DFT results

Compound & Space group & System & Functional & Remark & Result \\
\hline
C$_{16}$H$_{4}$F$_{6}$P$_{2}$Te$_{2}$ & P$\bar{1}$, #2 & - & HSE06+D3(BJ) & - & calculated band gap 1.6 eV \\
Al$_{3}$Ir$_{3}$Si & R$\bar{3}$m, #166 & - & DFT-HSE06 & - & elastic constant C33 358.4 GPa; elastic constant C44 78.65 GPa; Poisson's ratio (Hill average) 0.326; longitudinal speed of sound in a polycrystal 5.456 km/s; transverse speed of sound in a polycrystal 2.774 km/s; elastic Debye temperature 379.2 K \\
RhPtW$_{6}$ & P4/mmm, #123 & ε_[001] = +1%, uniaxial & DFT-r2SCAN & - & mean transverse strain -0.405 % \\
Ga$_{6}$InAs$_{7}$ & R3m, #160 & - & PET-OMat-S (machine-learned potential) & - & volume 25 Å³ per atom \\
ZnHgTe$_{2}$ & P3m1, #156 & - & DFT-r2SCAN & - & formation energy -0.4 eV per atom \\
RuMn$_{4}$Zr$_{5}$ & P4/mmm, #123 & cell parameters taken from Nb$_{5}$Mn$_{4}$Ru & mBEEF & doubtful & density of states within about 0.2 eV of the Fermi level 0.736 states/eV per atom; spin polarisation near the Fermi level -42.79 % \\
Ga$_{4}$PAsSb$_{2}$ & Amm2, #38 & under an applied pressure of 0.5 GPa & sX-LDA & - & calculated smallest direct gap 0.378 eV; median energy of the optical transitions 3.830 eV \\
Rb2CdGeSe4 & C2 & - & SevenNet-0+D3(BJ) (machine-learned potential) & doubtful: it relaxed to a cell whose proportions differ from the given one's by over 8% & volume 31 Å³ per atom \\
Al2GeSe & I-42d & -2.4% biaxial strain in the (001) plane & MS1 & - & hole mass (harmonic mean over directions) 0.485 m_e; energy relative to the unstrained cell 9.567 meV/atom; mean in-plane stress, positive in tension -2.701 GPa \\
PdIn & Pm-3m & +3.6% biaxial strain in the (110) plane & GAM & - & density of states within about 0.2 eV of the Fermi level 0.366 states/eV per atom; energy relative to the unstrained cell 26.82 meV/atom; mean in-plane stress, positive in tension 6.081 GPa \\
Al$_{4}$CuRh$_{3}$ & Pmmm, #47 & - & DFT (LDA) & doubtful: it includes the strain energy of another functional's geometry & formation energy -0.9 eV per atom \\
magnesium acetylide (MgC$_{2}$) & P4$_{2}$/mnm, #136 & biaxial ε$_{∥}$ = +0.75%, (110) plane & r²SCAN50 & - & calculated band gap 6.6 eV \\
lanthanum niobate (LaNbO$_{4}$) & I4$_{1}$/amd, #141 & - & WC & doubtful & hole mass (harmonic mean over directions) 1.579 m_e \\
UCs$_{2}$O$_{2}$I$_{4}$ & C2/m, #12 & - & DFT-PBEsol & - & volume 38 Å³ per atom \\
Al$_{2}$In$_{2}$ScN$_{5}$ & R3m, #160 & - & DFT-PBEsol & - & volume 13 Å³ per atom \\
rock salt hafnium nitride & - & - & LDA (VWN) & - & density of states within about 0.2 eV of the Fermi level 0.308 states/eV per atom; mean Fermi velocity 10.81 10⁵ m/s \\